Calculated properties

When a (001)-oriented surface of δ-TiN (4.2-Å-thick slab) is calculated with RPBE, the work function is 2.42 eV. When TiN (Fm-3m) is measured, the work function is 4.6 eV.
We ran DFT (PBE) on an Ag_Au center in Au (space group Im-3m) (sublattice concentration 1/32) and found that its lattice constant a is 3.303 Å, its mean distance from the doped site to its 8 nearest neighbours is 2.865 Å and its change in volume per atom is -0.012 %.
We ran rSCAN on Be1 Cd4 Se2 Te3 (space group Cm) and found that its hole mass (harmonic mean over directions) is 0.275 m_e.
When a (100)-oriented surface of Br1 In2 P1 (space group Pmn2_1) (6.2-Å-thick slab) is calculated with DFT (PBEsol), the surface energy is 0.40 J/m².
When As2 Ta1 (space group C2/m) is calculated with DFT (PBE) (remark: doubtful: it includes the strain energy of another functional's geometry), the energy of formation is -0.47 eV per atom.
We ran DFT (PBE) on a (0001)-oriented surface of β-Si3N4 (5.8-Å-thick slab) (remark: doubtful: it includes the strain energy of another functional's geometry) and found that its surface energy is 2.62 J/m². Experimentally, Si3N4 (phase not stated) has a mean surface energy of 1.8 J/m² (powder, clean, not oxidised).
When a (100)-oriented surface of Pb3 S2 Se1 (space group Imm2) (8.6-Å-thick slab) is calculated with WC (remark: doubtful: it includes the strain energy of another functional's geometry), the surface energy is 0.41 J/m².
When ordered TiCl1.5Br1.5 (space group Cm) is calculated with optB88-vdW, the largest spin moment on one atom is 0.889 μB.